Computed values

## dissociation of adsorbed C2H2 into adsorbed CHC and H on Rh(100)
r²SCAN+rVV10//rev-vdW-DF2 results
remark: not checked against measurements
reaction energy for separately adsorbed reactants and products: -0.01 eV

## Mo3Si (trimolybdenum silicide) in Pm-3n, vacancy-assisted Na migration, Mo sublattice, paired with V_Mo, rich limits at the elemental references or the onset of spontaneous vacancy formation, other compounds not considered
r2SCAN results
remark: this method missed its lab check; diffusion in real samples may be far faster
activation energy of diffusion with equilibrium vacancies, Mo-rich: 4.76 eV
activation energy of diffusion with equilibrium vacancies, Si-rich: 4.32 eV

## amorphous HfO2 on monolayer WSe2, Hf atom (bonded to 1 H at 1.87 Å and 6 O at 2.03 to 2.51 Å; bonded to the added H; 2.7 Å into the amorphous HfO2 from the interface) at interstitial H (charge -1; 1.2 Å into the amorphous HfO2 from the interface) in a stack
HSE06 ΔSCF on HSE06+D3(BJ) geometries results
remark: atoms' shifts narrowly missed their lab check; one small model of the interface; the frozen core made Hf's shifts 21% too large in test molecules
Hf 4f CLS vs. mean BE inside defect-free a-HfO2: -0.93 eV

## baddeleyite-type hafnium oxide, W–Sr complex (W_Hf–Sr_Hf), charge -2, spin 1, about C1 symmetry, nucleus: O with 1 W at 1.97 Å, 1 Hf at 2.00 Å and 1 Sr at 2.43 Å, 1.97 Å from the atom with the most spin
PBEsol on HSE06 geometries results
isotropic hyperfine parameter a for ¹⁷O: 2.05 MHz
A_dip(¹⁷O) (A∥ = A_iso + 2A_dip): -2.64 MHz
eQV_zz/h at the ¹⁷O nucleus: -2.60 MHz
net spin within the atom's Voronoi cell: 0.076 electrons

## O vacancy near the interface of nitrided SiO2 on 4H-SiC(11-20), site in the amorphous SiO2 film, 5.3 Å off interface 1, CN = 2 (Si)
r2SCAN results
remark: one site in one model; the same calculation in HSE06 missed its lab check
U_eff = E(q+1) + E(q−1) − 2E(q) at q = +1: -0.82 eV

## H3PO4-mediated Si–N bond breaking with H3O⁺ participation in the Si(NHSiH3)(OH)2-NHSiH3 cluster model of SiN_x in aqueous media, 1 M pre-complexed etchant, +3 explicit H2O, associative route
ωB97M-V/C-PCM//B3LYP-D4 results
remark: this method missed its lab check; the change with temperature is unreliable; ωB97M-V's Si-N barriers are far below those from measured etch rates
log10 of the Eyring rate constant per bond (s⁻¹) at 80 °C and 1 M preassociated etchant: 7.4
log10 of the Eyring rate constant per bond (s⁻¹) at 160 °C and 1 M preassociated etchant: 6.3

## amorphous In-Ga-Zn-O (In:Ga:Zn = 3:1:1), In atom (bonded to 4 O and 1 H; to 5 O without the defect; 1.93 Å from the defect) at an O vacancy holding one H (charge -1; as H on metal; the missing O was bonded to 2 In, 1 Ga and 1 Zn; nearest metals Zn at 2.0 Å, Ga at 2.1 Å, In at 2.3 Å, In at 2.5 Å and In at 3.2 Å)
r2SCAN results
remark: such values missed their lab check, which had only other elements; a learned potential made the glass; it may ionize in a larger cell; metals trap two of the electrons, and in HSE06 such forms are almost never as stable as charge +1
¹¹⁵In C_Q: -216 MHz
EFG asymmetry parameter η: 0.50

## Ti5Si3 (pentatitanium trisilicide) in P63/mcm, vacancy-assisted Ge migration, initial Ge substitution on the Ti sublattice with an Ti vacancy, most stable pair places Ge on a Si site, chemical-potential bounds set by the pure elements or zero vacancy formation energy, no other compounds considered
PBEsol on r²SCAN geometries results
remark: the same calculation in r2SCAN missed its lab check; an upper bound; diffusion in real samples may be far faster
activation energy of diffusion with equilibrium vacancies, Ti-rich: 5.12 eV
activation energy of diffusion with equilibrium vacancies, Si-rich: 3.78 eV

## β-gallium oxide, H–Li complex (H_i–Li_Ga), charge +1, spin 1, on the Ga site with 4 O at a mean 1.84 Å, about Cs symmetry, nucleus: Ga with 4 O at 1.82 to 1.85 Å, 3.25 Å from the atom with the most spin
PBEsol on HSE06 geometries results
remark: the isotropic part lacks core polarization
⁶⁹Ga isotropic hyperfine coupling: -25.9 MHz
⁶⁹Ga anisotropic hyperfine parameter b (A∥ = a + 2b): 0.65 MHz

## amorphous In-Ga-Zn-O (In:Ga:Zn = 1:1:2), O atom (bonded to 4 Zn; 3.70 Å from the defect) at interstitial H (charge +1; as a hydroxyl; nearest metals Zn at 2.4 Å, Zn at 2.6 Å, Ga at 2.6 Å, In at 2.8 Å and Ga at 2.8 Å)
LAK on r²SCAN geometries results
remark: such values missed their lab check; a learned potential made the glass
¹⁷O C_Q: 1.86 MHz

## non-polar Pbcn phase of HfO2 with 6.25% of the cations replaced by Y and 1.56% of the O sites vacant for charge compensation, εxx = εyy = -3% referred to the polar phase's (001) plane, this phase's own lowest-energy orientation, one SQS realization, Hf30Y2O63
PBEsol results
remark: not checked against measurements
shortest edge length of the pseudo-cubic unit cell: 4.882 angstrom
pseudocubic lattice parameter bpc, with apc ≤ bpc ≤ cpc: 5.084 angstrom
longest edge of the pseudocubic cell: 5.770 angstrom

## quartz (silica) in P3221, Na–Ga complex (Na_i–Ga_Si), charge +1, spin 1/2, about C1 symmetry, nucleus: Ga with 4 O at 1.75 to 1.97 Å, part of the defect, 1.97 Å from the atom with the most spin
DD-PBE0 on HSE06 geometries results
remark: HSE06, which gave the structure, may spread the hole too far; the isotropic part lacks core polarization
⁶⁹Ga isotropic hyperfine coupling: -53.9 MHz
⁶⁹Ga anisotropic hyperfine parameter b (A∥ = a + 2b): -1.18 MHz

## the reaction HI* → H* + I* on Mo(321) precovered with 6.3 I per nm², 1.11 nm² cell
rev-vdW-DF2 results
remark: this method missed its lab check on clean surfaces' barriers
Ea,rev (from separately adsorbed products): 1.93 eV

## ZrSiO4 (zirconium silicate) in I41/amd, vacancy–vacancy complex (V_Si–V_O), charge -3, spin 1/2, about Cs symmetry, nucleus: O with 1 Si at 1.60 Å and 2 Zr at 2.12 to 2.26 Å, 5.82 Å from the atom with the most spin
HSE06 results
oxygen-17 hyperfine interaction tensor eigenvalue closest to zero: -8.07 MHz
¹⁷O A-tensor eigenvalue of intermediate magnitude: -8.28 MHz
¹⁷O A-tensor eigenvalue of largest magnitude: -10.6 MHz
A_iso^core(¹⁷O): 0.36 MHz

## MnCl2 (bulk) in R-3m, etch reaction MnCl2(s) + 2 HNMe2(g) → Mn(NMe2)2(g) + 2 HCl(g)
HSE06-D3(BJ)//r²SCAN+rVV10 results
remark: only r2SCAN+rVV10 has a lab check's verdict
net reaction energy per atom removed: 5.26 eV

## monoclinic ZrO2 in P21/c, Ag on Zr's site, charge -2, spin 1/2, about C1 symmetry, nucleus: Zr with 7 O at 1.99 to 2.28 Å, 3.71 Å from the atom with the most spin
HSE06 results
net spin within the atom's Voronoi cell: 0.004 electrons
s contribution to the site's PAW-sphere spin magnetisation: 0.001 electrons
p-projected spin magnetization within the atom's PAW sphere: 0.001 electrons
integrated d spin density inside the atomic PAW sphere: 0.003 electrons

## tetragonal rutile tin dioxide, Rh substitutional on Sn (Rh_Sn), charge +1, spin 1, about D2h symmetry, nucleus: Sn with 6 O at 2.05 to 2.14 Å, 3.72 Å from the atom with the most spin, mean of 4 alike
DD-PBE0 on HSE06 geometries results
remark: the isotropic part lacks core polarization
Fermi contact term of the ¹¹⁹Sn hyperfine interaction: 25.8 MHz
anisotropic part (A∥ − a)/2 of the ¹¹⁹Sn hyperfine interaction: -0.87 MHz

## β-Si3N4(0001) covered with NH2 (6.0 nm⁻²) and NH (6.0 nm⁻²), band of the N-H stretch of hydrogen-bonded NH bonded to two Si (the higher in wavenumber of 2 such; one mode per cell) at the reacting site after the step N-H* + SiCl4 → N-SiCl3* + HCl, simulation cell of 1.5 nm²
rev-vdW-DF2 results
remark: the product may have lower forms
bond length averaged over the stretching bonds: 1.039 angstrom

## ZrN(100) at zero adsorbate coverage, etch step *Zr + *NH2 + HF(g) → *Zr-F + NH3(g) (HF turning NH2 into NH3; once the site has reacted with 2 HF), cell area 1.36 nm²
rev-vdW-DF2//r²SCAN+rVV10 results
remark: not checked against measurements
intrinsic activation energy (relative to the adsorbed reactant): 0.33 eV
transition-state energy vs. reactants at infinite separation: -0.47 eV
energy barrier of the back reaction from the adsorbed products: 1.55 eV

## bixbyite In2O3 in Ia-3, Hf on In's site next to interstitial O, in its lowest form at each charge
HSE06 results
remark: the pair may not be bound; not checked against measurements
ΔV_rel (q = +2, EF = EV): 9.9 Å³
relaxation volume (charge state +2, electron reservoir at the CBM): 21.8 Å³

## bare C54-TiSi2(001), C atom (in C2H6Al; bonded to 3 H and Al, and to Ti of the surface) of reacted AlHMe2 (split into C2H6Al (on Si and Ti) and H (on Si and Ti)), coverage 0.64 per nm²
PBEsol ΔSCF on r²SCAN+rVV10 geometries results
remark: its lab check passed, but had no case like this; the thin slab distorts; the surface is metastable, as it has a lower form; other products may be lower
C 1s binding energy (referenced to the Fermi level, calibrated to one measured line): 284.32 eV

## DB_In (back bonds to 2 P + 1 O) near the Al2O3/InP interface on the In-terminated (001) face of InP, 0.5 Å into the InP from interface 1, the upper cation-terminated (001) face of InP against Al2O3, total charge 0, reaction: In• + HCl → In-Cl + H
LC-ωPBE results
remark: one path at one site in one model; the released atom ends up bonded, not free; a higher saddle may be missing; not checked against measurements
forward barrier height: 1.04 eV

## amorphous GaZnO_x (Ga/Zn = 1/5), O atom (bonded to 1 Ga and 3 Zn; 3.93 Å from the defect) at interstitial H (charge -1; as H on metal; nearest metals Zn at 1.6 Å, Zn at 1.8 Å, Zn at 3.0 Å, Zn at 3.0 Å and Zn at 3.2 Å)
r2SCAN results
remark: such values missed their lab check; a learned potential made the glass; usually not the lowest form at this charge; the sign means little, as η is near 1
¹⁷O C_Q: -2.53 MHz
EFG asymmetry parameter η: 0.95

## GaN (gallium nitride) in P63mc, struck Ga lattice atom, one trajectory in a 192-atom wurtzite supercell at 0 K, primary knock-on atom bound to 4 N and given 51.4 eV of kinetic energy, impulse approx. 3° from [10-10] and 59° from aiming at a bonded neighbour, launch line offset 0.6 Å from the N atom 3.7 Å ahead
r²SCAN molecular dynamics results
number of surviving Ga vacancies: 1
number of surviving N vacancies: 0.00
number of displaced atoms remaining (interstitial, off-site or antisite): 3
like-atom replacement count: 0.00
distance between the initial and final positions of the primary knock-on atom (PKA): 4.0 angstrom

## rhombohedral lanthanum aluminate in R-3c, Mg–F complex (Mg_Al–F_O), most stable geometry for each charge state
HSE06 results
remark: not checked against measurements
(+/0) level relative to the valence band maximum: 0.22 eV

## MgO (magnesium oxide) in Fm-3m, Pt substitutional on Mg (Pt_Mg), charge +1, spin 1/2, about D4h symmetry, nucleus: O with 1 Pt at 2.06 Å and 5 Mg at 2.13 to 2.18 Å, 2.06 Å from the atom with the most spin, mean of 4 alike
r²SCAN on HSE06 geometries results
eQV_zz/h at the ¹⁷O nucleus: -6.26 MHz
net spin within the atom's Voronoi cell: 0.011 electrons

## zinc-blende ZnTe, vacancy–vacancy complex (V_Te–V_Te), most stable geometry for each charge state
DD-r²SCAN results
remark: the pair may not be bound; not checked against measurements
lowest principal value of the elastic dipole tensor for q = +4, EF = E_VBM (positive = expansive): 21.2 eV
elastic dipole P_mid (intermediate eigenvalue, positive for outward expansion of the crystal), charge +4, EF = VBM: 22.2 eV
largest principal elastic dipole component, q = +4, Fermi level referenced to and set at the VBM (positive sign for lattice dilation): 22.6 eV

## C in place of one Ti atom in the top plane of the Ti(0001) surface, C relaxes off the site
rev-vdW-DF2 results
remark: this method missed its lab check on pure metals; magnetic, but relaxed without spin
substitution energy of C for Ti (C referenced to gas-phase CH4 minus 2 H2, Ti to solid Ti): 0.77 eV

## Ga dangling bond back-bonded to three As atoms near the Al2O3/In0.5Ga0.5As(110) interface, 1.2 Å into the In0.5Ga0.5As from interface 1, the upper (110) face of In0.5Ga0.5As against Al2O3, total charge +1, reaction: Ga-H + H in a bond of the channel → bare Ga + H2
r2SCAN results
remark: one path at one site in one model; the bonds that change differ from those named; not checked against measurements
activation energy for the reverse reaction, Ea,r: 1.23 eV

## RhAl (rhodium aluminide) in Pm-3m, vacancy-assisted Sc migration, substitutional on the Al site, paired with V_Al
PBEsol on r²SCAN geometries results
remark: the same calculation in r2SCAN missed its lab check
Ea for diffusion at constant cv: 2.19 eV

## Nb3Al (triniobium aluminide) in Pm-3n, free-standing [110] NW (diameter 0.58 nm), Al3Nb8 per period, 11 atoms in total
r2SCAN results
remark: partly reconstructed from the ideal cut; magnetic here, unlike the bulk, perhaps spuriously
average bond length change upon relaxation from the ideal cut: -4.3 %
maximum wire width measured from nucleus to nucleus: 4.8 angstrom

## amorphous In-Ga-Zn-O (In:Ga:Zn = 2:1:1), O atom (bonded to 3 In; to 4 In without the defect; 3.32 Å from the defect) at an O vacancy holding two H (charge 0; as two H on metals; the missing O was bonded to 1 In, 2 Ga and 1 Zn; nearest metals Ga at 1.7 Å, Zn at 1.8 Å, In at 2.2 Å, Ga at 3.1 Å and In at 3.7 Å)
HSE06 on r²SCAN geometries results
remark: such values missed their lab check; a learned potential made the glass
¹⁷O C_Q: 3.26 MHz